{"formula": "amorphous InGaZnO_x (In/Ga/Zn molar ratio 2/3/1)", "case": "O atom (of a hydroxyl; neighbours In at 2.23 Å (which has 6 O), In at 2.26 Å (5 O), In at 2.40 Å (6 O); H at 0.984 Å; 0.98 Å from the defect) at interstitial H (charge +1; as a hydroxyl; nearest metals Ga at 2.5 Å, In at 2.6 Å, In at 2.6 Å, In at 2.8 Å and Zn at 3.2 Å)", "xc": "LAK with a full core hole on r2SCAN geometries", "remark": "such values missed their lab check; a learned potential made the glass; includes a lasting rearrangement of the glass", "shift of the onset of the O K-edge absorption (relative to the same atom without the defect) [eV]": 2.62, "shift of the centroid of the O K-edge absorption (relative to the same atom without the defect) [eV]": 0.58}
{"formula": "amorphous In-Ga oxide (In:Ga = 1:5)", "case": "O atom (of those within 4 Å) whose 1s level changes most at an O vacancy (charge +2)", "xc": "LAK with a full core hole on r2SCAN geometries", "remark": "such values missed their lab check; a learned potential made the glass; some sites aren't minima in HSE06; most sites include a lasting rearrangement of the glass", "shift of the onset of the O K-edge absorption (relative to the same atom without the defect, highest of 38 sites) [eV]": 0.90, "scatter (1σ) of the shift of the onset of the O K-edge absorption (over 38 sites) [eV]": 0.75, "shift of the onset of the O K-edge absorption (relative to the same atom without the defect, mean over the 4 sites where it's bonded to 2 Ga) [eV]": -1.36, "shift of the onset of the O K-edge absorption (relative to the same atom without the defect, mean over the 20 sites where it's bonded to 3 Ga) [eV]": 0.25, "shift of the onset of the O K-edge absorption (relative to the same atom without the defect, mean over the 4 sites where it's bonded to 2 In and 2 Ga) [eV]": 0.21, "shift of the onset of the O K-edge absorption (relative to the same atom without the defect, mean over the 6 sites where it's bonded to 1 In and 2 Ga) [eV]": -0.41}
{"formula": "amorphous In-Ga mixed oxide with a molar In-to-Ga ratio of 1:2", "case": "O atom (neighbours Ga at 2.04 Å (which has 5 O), In at 2.14 Å (5 O), In at 2.26 Å (6 O), In at 2.26 Å (5 O); 2.24 Å from the defect) at an O vacancy (charge +2; the missing O was bonded to 3 In and 1 Ga; nearest metals In at 2.3 Å, In at 2.3 Å, Ga at 2.5 Å, In at 2.9 Å and Ga at 3.6 Å)", "xc": "LAK with a full core hole on r2SCAN geometries", "remark": "such values missed their lab check; a learned potential made the glass; includes a lasting rearrangement of the glass", "shift of the onset of the O K-edge absorption (relative to the same atom without the defect) [eV]": -0.07, "shift of the centroid of the O K-edge absorption (relative to the same atom without the defect) [eV]": -0.64}
{"formula": "amorphous In-Zn mixed oxide with a molar In-to-Zn ratio of 1:2", "case": "O atom (neighbours Zn at 2.00 Å (which has 4 O), Zn at 2.01 Å (4 O), Zn at 2.06 Å (4 O), In at 2.06 Å (4 O); 2.26 Å from the defect) at an O vacancy (charge +2; the missing O was bonded to 2 In and 2 Zn; nearest metals Zn at 2.2 Å, In at 2.5 Å, In at 2.6 Å, Zn at 2.7 Å and Zn at 3.1 Å)", "xc": "r2SCAN with half a core hole", "remark": "such values missed their lab check; a learned potential made the glass", "shift of the onset of the O K-edge absorption (relative to the same atom without the defect) [eV]": -0.69, "shift of the centroid of the O K-edge absorption (relative to the same atom without the defect) [eV]": -0.44}
{"formula": "amorphous In-Zn mixed oxide with a molar In-to-Zn ratio of 1:5", "case": "O atom (neighbours Zn at 1.92 Å (which has 4 O), Zn at 1.95 Å (3 O), Zn at 2.04 Å (4 O), Zn at 2.08 Å (4 O); 3.32 Å from the defect) at an O vacancy (charge 0; the missing O was bonded to 1 In and 3 Zn; nearest metals Zn at 1.7 Å, In at 1.8 Å, Zn at 2.1 Å, Zn at 2.2 Å and Zn at 3.2 Å)", "xc": "r2SCAN with a full core hole", "remark": "such values missed their lab check; a learned potential made the glass; includes a lasting rearrangement of the glass", "shift of the onset of the O K-edge absorption (relative to the same atom without the defect) [eV]": -0.39, "shift of the centroid of the O K-edge absorption (relative to the same atom without the defect) [eV]": 0.17}
{"formula": "amorphous In-Zn oxide (In:Zn = 1:3)", "case": "O atom (of a hydroxyl; neighbours Zn at 1.94 Å (which has 4 O), In at 2.06 Å (6 O); H at 0.999 Å; 1.0 Å from the defect) at interstitial H (charge +1; as a hydroxyl; nearest metals Zn at 2.3 Å, Zn at 2.5 Å, In at 2.6 Å, In at 2.9 Å and Zn at 2.9 Å)", "xc": "r2SCAN with half a core hole", "remark": "such values missed their lab check; a learned potential made the glass; includes a lasting rearrangement of the glass", "shift of the onset of the O K-edge absorption (relative to the same atom without the defect) [eV]": 2.00, "shift of the centroid of the O K-edge absorption (relative to the same atom without the defect) [eV]": 1.53}
{"formula": "amorphous In-Ga oxide (In:Ga = 2:1)", "case": "O atom (of a hydroxyl; neighbours Ga at 1.90 Å (which has 5 O), In at 2.08 Å (5 O); H at 0.987 Å; 0.99 Å from the defect) at interstitial H (charge +1; as a hydroxyl; nearest metals Ga at 2.5 Å, In at 2.7 Å, In at 2.8 Å, Ga at 3.1 Å and In at 3.1 Å)", "xc": "r2SCAN with a full core hole", "remark": "such values missed their lab check; a learned potential made the glass; includes a lasting rearrangement of the glass", "shift of the onset of the O K-edge absorption (relative to the same atom without the defect) [eV]": 1.67, "shift of the centroid of the O K-edge absorption (relative to the same atom without the defect) [eV]": 1.11}
{"formula": "a-Ga2O3", "case": "O atom (neighbours Ga at 1.86 Å (which has 5 O), Ga at 1.88 Å (4 O), Ga at 2.01 Å (4 O); 2.1 Å from the defect) at an O vacancy (charge +2; the missing O was bonded to 3 Ga; nearest metals Ga at 1.9 Å, Ga at 2.2 Å, Ga at 2.9 Å, Ga at 3.0 Å and Ga at 3.2 Å)", "xc": "r2SCAN with half a core hole", "remark": "such values missed their lab check; a learned potential made the glass; includes a lasting rearrangement of the glass", "shift of the onset of the O K-edge absorption (relative to the same atom without the defect) [eV]": 0.25, "shift of the centroid of the O K-edge absorption (relative to the same atom without the defect) [eV]": -0.10}